| formula | symmetry | method | result |
|---|---|---|---|
| BiMn2Se4 | Cmcm | r2SCAN meta-GGA | Bi magnetic moment 0.10 μ_B; Mn magnetic moment 4.15 μ_B |
| Mg₆Pd₅Cu | Immm | r2SCAN meta-GGA | Re(ε) at 633 nm -11; ε2 at 633 nm 6.1 |